DFT results

According to DFT-r2SCAN, Zr on Si's site near Si on Co's site in cobalt disilicide (CoSi2) [Fm-3m, #225] has a distance from the Zr defect atom to the nearest Si site of the perfect lattice of 0.09 Å.